Simulation summary

In2AlP3 (space group No. 36), (110) slab, 11.9 Å film | PBEsol | surface energy γ: 0.67 J m⁻²
Mg3La3Pt2Pd (space group P-62m), (10-10) surface, 6.6 Å film | r²SCAN+SOC | surface energy γ: 1.07 J m⁻²
Mg2HgZn2Te5 (space group No. 44), (100) slab, 4.4 Å film | SOGGA (remark: doubtful: it includes the strain energy of another functional's geometry) | surface energy γ: 0.27 J m⁻²
BaRhPtIn2 (space group No. 129), (100) slab, 9.3 Å film | PBEsol | surface energy γ: 0.90 J m⁻²
Pd2In3 (space group No. 127), (100) slab, 3.6 Å film | HSE06 (remark: doubtful: it includes the strain energy of another functional's geometry) | surface energy γ: 0.96 J m⁻²
FeSb2 (space group No. 58), (001) slab, 7.8 Å film | CHGNet 0.3.0 (machine-learned potential) | surface energy γ: 0.50 J m⁻²
CdSnO3 (space group No. 62), (100) slab, 11.2 Å film | r2SCAN | surface energy γ: 1.36 J m⁻²
SrAuBi (space group No. 187), (11-20) slab, 7.2 Å film | PBEsol | surface energy γ: 0.64 J m⁻²
AuAl (space group P4/nmm), (101) surface, 8.8 Å film | r2SCAN | surface energy γ: 1.15 J m⁻²
Pb4SSe2Te (space group No. 123), (110) slab, 12.3 Å film | r²SCAN+rVV10 | surface energy γ: 0.24 J m⁻²
Na3CrO4 (space group I-42m), (100) surface, 10.0 Å film | PBEsol | surface energy γ: 0.61 J m⁻²
Au4Cu2Zn3 (space group C2/m), (001) surface, 17.7 Å film | PET-OMAD-S (machine-learned potential) | surface energy γ: 0.97 J m⁻²
MgPdAu6 (space group Fmmm), (110) surface, 11.7 Å film | EAM (force field) | surface energy γ: 0.88 J m⁻²
MgPb2SSe2 (space group No. 44), (100) slab, 4.1 Å film | vdW-DF3-opt2 (remark: doubtful: it includes the strain energy of another functional's geometry) | surface energy γ: 0.40 J m⁻²
HfAg4Zn5 (space group No. 123), (110) slab, 6.5 Å film | PBEsol | surface energy γ: 1.25 J m⁻²
RhPtGe2 (space group No. 31), (100) slab, 9.1 Å film | rev-vdW-DF2 (remark: doubtful: it includes the strain energy of another functional's geometry) | surface energy γ: 1.72 J m⁻²
Ta4Pd (space group Fmmm), (010) surface, 9.0 Å film | r2SCAN | surface energy γ: 2.42 J m⁻²
Mg4ZnIn5 (space group No. 123), (101) slab, 9.4 Å film | PET-MAD-S 1.6 (machine-learned potential) | surface energy γ: 0.62 J m⁻²
D019 Co3Pt (space group P63/mmc), (0001) surface, 6.1 Å film | HSE06 (remark: doubtful: it includes the strain energy of another functional's geometry) | surface energy γ: 1.27 J m⁻²
TaCo4Al3 (space group No. 139), (100) slab, 4.1 Å film | r²SCAN+rVV10 (remark: doubtful: it includes the strain energy of another functional's geometry) | surface energy γ: 2.60 J m⁻²
FeCoZn (space group No. 107), (110) slab, 10.1 Å film | HISS (remark: doubtful: it includes the strain energy of another functional's geometry) | surface energy γ: 1.65 J m⁻²
La2Zn6Ge3 (space group No. 189), (10-10) slab, 13.2 Å film | r²SCAN+SOC (remark: doubtful: it includes the strain energy of another functional's geometry) | surface energy γ: 1.11 J m⁻²
Rh2PtIn (space group No. 139), (100) slab, 4.0 Å film | PBEsol | surface energy γ: 1.83 J m⁻²
Hf3SiC (space group No. 63), (110) slab, 6.5 Å film | SevenNet-l3i5 (machine-learned potential) | surface energy γ: 1.85 J m⁻²